Simulation summary

HSE06 hybrid DFT gives a Sn monovacancy next to F on the O site in rutile tin dioxide (P42/mnm) (remark: F_O–v_Sn(+2) can rearrange into a lower defect; the host may rearrange around F_O–v_Sn(+2); a lower state of F_O–v_Sn(+2) may be missing; F_O–v_Sn can rearrange into a lower defect) a μ_spin(q = +2) of 3 μ_B.
DD-RSH-CAM predicts that a Cu monovacancy in Cu2InAlS4 (I-4) (2c site (0, 0.5, 0.25)) has an acceptor ionization energy (0/-1) of 0.14 eV and a (0/-1) thermodynamic transition level below the conduction band edge of 2.58 eV.